Calculated properties

[PBEsol] Nb (niobium), substitutional Ti dopant (Ti_Nb) (remark: a doubtful electronic state; this method missed its lab check): V_rel = -1.1 Å³
[HSE06 on r2SCAN geometries] amorphous In-Ga-O with In:Ga = 1:2, O atom (bonded to 3 Ga; 3.16 Å from the defect) at an O vacancy (charge 0; the missing O was bonded to 1 In and 2 Ga; nearest metals Ga at 1.6 Å, Ga at 1.8 Å, In at 2.2 Å, Ga at 3.2 Å and Ga at 3.5 Å) (remark: such values missed their lab check; a learned potential made the glass): C_Q(¹⁷O) = 4.71 MHz
[r2SCAN-D4//ωB97X-D3(BJ)] protonolysis reaction NbI5(g) + N2H4(g) → Nb(NH2NH)I4(g) + HI(g) (remark: the same calculation in ωB97M-V missed its lab check on activation energies): TS enthalpy at 298 K relative to separated reactants (singlet pathway, step 2 of 2) = -60.6 kJ mol⁻¹
[ωB97M-V/SMD//B3LYP-D4] first transition state in the aqueous oxidation of the Si-Ge bond of SiH(GeH3)(SiH3)-GeH3 (a cluster model of SiGe) by H2O2, 3 further explicit waters, etchant at 1 mol/L, multistep oxidation; at this point: Si-O forms and 2 H transfers: Wiberg index of the scissile Si–Ge bond to the leaving group = 0.76, central Si atomic charge (IAO) = 0.37 e, leaving Ge atom charge (IAO) = 0.02 e, Si-O WBO (bond being formed) = 0.31